Calculated properties

We ran DFT-r2SCAN on rhombohedral ordered Rb0.5K0.5H (space group R3m, no. 160) and found that its ε(0) is 7.0.
We ran DFT-PBEsol on tetragonal Al1 Ga1 N4 Sc2 (space group P4/mmm, no. 123) (remark: doubtful: two programs disagree under PBEsol) and found that its ε(0) is 83.5.
When rhombohedral silver iodate (space group R3m, no. 160) is calculated with DFT-r2SCAN, the ε(0) is 10.3.
We ran DFT-PBEsol on Cs2SeI4 (space group I4/mmm) (-1.5% biaxial strain in the (001) plane) and found that its ε(0) is 7.5.
When orthorhombic Ca1 Li2 Rb2 Se4 Zn1 (space group C222, no. 21) (+2.25% [010]/[001] shear strain) is calculated with DFT-r2SCAN, the ε(0) is 10.0.
We ran DFT-r2SCAN on Ba2LiO2Br (space group R-3m) (on the lattice of Sr2LiO2Br) and found that its ε(0) is 8.2.
When RbCdAlBr6 (space group P312) is calculated with DFT-PBEsol, the ε(0) is 7.1.
When orthorhombic gallium vanadate (space group Cmcm, no. 63) is calculated with r2SCAN+D3(BJ), the ε(0) is 10.2.
We ran DFT-r2SCAN on tetragonal Cl4 I2 Rb2 Te1 (space group I4/m, no. 87) and found that its ε(0) is 7.3.
When trigonal O6 Pt1 Sr1 Te1 (space group P312, no. 149) (-4.5% biaxial strain parallel to (0001)) is calculated with DFT-PBEsol, the ε(0) is 8.9.
When Cs3RbLi2P2 (space group Pm) (-1.5% uniaxial strain along [100]) is calculated with DFT-PBEsol (remark: doubtful), the ε(0) is 15.2.
We ran DFT-PBEsol on monoclinic Ca2 O8 Sn1 Ti2 (space group C2/m, no. 12) and found that its ε(0) is 27.8.
We ran DFT-r2SCAN on tetragonal Cd2 S4 Si1 (space group I-42m, no. 121) (+3% uniaxial strain parallel to [100]) and found that its ε(0) is 8.8.
When hexagonal Cs1 Se4 Tl1 Y2 (space group P-6m2, no. 187) (+1% uniaxial strain parallel to [0001]) is calculated with DFT-r2SCAN, the ε(0) is 14.7.
When trigonal In1 Mo2 O8 Tl1 (space group P-3m1, no. 164) is calculated with DFT-r2SCAN, the ε(0) is 9.5.
When Ca4BiS2Br (space group I4/mmm) is calculated with DFT-r2SCAN, the ε(0) is 18.7.
When CdMgSSe (space group P3m1) is calculated with DFT-PBEsol (remark: doubtful), the ε(0) is 8.5.
When α-gallium nitride (+2% biaxial strain parallel to (10-10)) is calculated with DFT-PBEsol, the ε(0) is 11.0. In experiments on unstrained GaN (wurtzite, P63mc), the static permittivity is 8.9.
We ran DFT-r2SCAN on KRb2Sc3Te6 (space group Cm) and found that its ε(0) is 14.0.
When tetragonal Ag1 In1 O4 Sn1 (space group I-4, no. 82) is calculated with DFT-r2SCAN (remark: doubtful), the ε(0) is 9.2.
We ran DFT-PBEsol on rhombohedral Bi1 Lu1 O3 (space group R-3, no. 148) (at a pressure of 4 GPa) and found that its ε(0) is 25.3.
We ran DFT-PBEsol on orthorhombic Pd3 Pt1 Si4 Ti2 Zr2 (space group Fmm2, no. 42) (remark: doubtful) and found that its ε(0) is 23.5.
We ran DFT-PBEsol on monoclinic lanthanum niobate (+2% biaxial strain parallel to (010)) and found that its ε(0) is 25.7. Measurements on unstrained LaNbO4 (C2/c) find a static permittivity of 19.3 (microwave dielectric ceramic).
We ran DFT-PBEsol on Ba6SeSTe4 (space group C2/m) and found that its ε(0) is 13.7.